Computed values

compound	space group	system	functional	remark	result
triclinic CoY6Br10	No. 2	-	HSE06 hybrid DFT	-	largest local magnetic moment (spin contribution) 1.197 Bohr magnetons
NiPSe3	R-3	-	HSE06+D3	not the ground state	largest local magnetic moment (spin contribution) 1.477 Bohr magnetons
(11-20)-oriented rhombohedral Ni2PdCo surface	No. 160	d_slab = 6.4 Å	HSE06 hybrid DFT	-	largest local magnetic moment (spin contribution) 2.247 Bohr magnetons
orthorhombic strontium iodide	No. 61	tellurium-on-iodine substitution (3-fold site), 1 out of 16	HSE06 hybrid DFT	doubtful: two programs disagree under PBEsol	largest local magnetic moment (spin contribution) 0.702 Bohr magnetons
CuCrS2	R3m	(11-20) surface, 3.5 Å film	r2SCAN meta-GGA	-	largest local magnetic moment (spin contribution) 3.121 Bohr magnetons
CaMnF6	Fm-3m	-	DFT (PBEsol)	-	largest local magnetic moment (spin contribution) 2.667 Bohr magnetons
monoclinic CuPtCe2Mg4	No. 6	-	PBEsol+SOC	-	largest local magnetic moment (spin contribution) 0.671 Bohr magnetons; largest orbital moment magnitude on any atom 0.747 Bohr magnetons
monoclinic silver chromium thiophosphate	No. 13	nanosheet, 1 monolayer	HSE06 hybrid DFT	not the ground state	largest local magnetic moment (spin contribution) 2.978 Bohr magnetons